Simulation summary

r2SCAN+rVV10 predicts that an MFM capacitor at V = 0 (film: Pca21 Hf$_{0.5}$Zr$_{0.5}$O$_2$ (001), both electrodes: Mo (110)) (8 cation planes thick, ordered alloy, bcc Mo strained to fit the film, abrupt single-domain model, polarization counted from cubic fluorite, with 1/2 F added for each outermost cation at its top interface, polarized toward the top interface, at the interface that the polarization points away from) (remark: not checked against measurements) has an areal density of contacts between zirconium in the film and molybdenum in the electrode of 13.9 per nm², a smallest interatomic separation between film-side Zr and electrode-side Mo of 2.95 Å and an average contact length d$_{avg}$ from zirconium in the film to molybdenum in the electrode of 3.42 Å.